We ran r2SCAN+rVV10 on a surface Hf atom (bonded to 6 O, and to O of the adsorbate; 1.6 Å below the adsorbate-free surface's top heavy atom) beside the adsorbed product of the step O-H* + Ir(acac)3 → O-Ir(acac)2* + Hacac on (-111)-oriented monoclinic HfO2 after surface hydroxylation (2.3 × 10¹⁴ terminal and 2.3 × 10¹⁴ bridging OH groups/cm²) (at a coverage of 0.76/nm²) (remark: the product may have lower forms) and found that its shortest bond length Hf-O is 2.05 Å, its longest bond length Hf-O is 2.28 Å and its bond length Hf-O (to the adsorbate) is 2.35 Å.